Calculated properties

An O atom (bonded to 1 In, 1 Ga and 1 Zn; 2.83 Å from the defect) at an O vacancy holding one H (charge +1; as H on metal; the missing O was bonded to 2 Ga and 1 Zn; nearest metals Ga at 1.7 Å, Ga at 1.8 Å, Zn at 3.4 Å, Ga at 3.9 Å and In at 3.9 Å) in InGaZnO4 in a low-density amorphous state at 5.24 g/cm³ was studied in LAK on r2SCAN geometries (remark: such values missed their lab check; a learned potential made the glass), where its quadrupole coupling C_Q of ¹⁷O equals 4.91 MHz.